| compound | case | theory | remark | result |
|---|---|---|---|---|
| free-standing wurtzite (P6_3mc) ZnO(0001) slab with 6 cation layers | (2×2) surface cell, NH2⁻ on the positive face and H⁺ on the negative face, 1 of each added per 36 Å² | PBEsol on r²SCAN+rVV10 geometries | not checked against measurements; unsure, as the film's gap is nearly or fully closed in r2SCAN+rVV10; includes the effect of the field from its faces' net charge | slab energy in excess of the bulk crystal and free NH3 at 0 K, divided by the total area of both surfaces 0.968 J m⁻²; E_rel (refs. bulk P63mc WZ and free NH3, 0 K) 182.0 meV per cation |
| substrate-free ZrO2 film with a thickness of 6 cation layers, cut parallel to the (100) plane of the polar Pca21 crystal | c as the polar axis, lateral cell dimensions optimized, areas of the unrelaxed slab, no adsorbates | PBEsol on r²SCAN+rVV10 geometries | not checked against measurements; the film left that phase as it relaxed, and what it became depends on the search | surface excess energy per unit area relative to the parent crystal, averaged over both sides 0.905 J m⁻²; total energy relative to the bulk m-phase (P21/c) 294.6 meV per cation |
| a free-standing (001) film of 6 cation layers cut from polar orthorhombic (Pca21) Hf0.5Zr0.5O2 | polar axis c, Hf and Zr in alternate planes, with 1 HF taken up on each face per 26 Å² cell, faces named by its polarization as cut | r²SCAN+rVV10 | not checked against measurements; the film left that phase as it relaxed, and what it became depends on the search | slab energy in excess of the bulk crystal and free HF at 0 K, divided by the total area of both surfaces 0.264 J m⁻²; E_rel w.r.t. monoclinic P21/c bulk and HF(g) at 0 K 112.1 meV per cation |
| a free-standing (001) film of 4 cation layers cut from tetragonal (P42/nmc) HfO2 | indexed on a 3.6 × 3.6 × 5.2 Å cell, in-plane lattice relaxed, with areas as cut, bare | r²SCAN on r²SCAN+rVV10 geometries | not checked against measurements; the film left that phase as it relaxed, and what it became depends on the search | surface excess energy per unit area relative to the parent crystal, averaged over both sides 0.837 J m⁻² |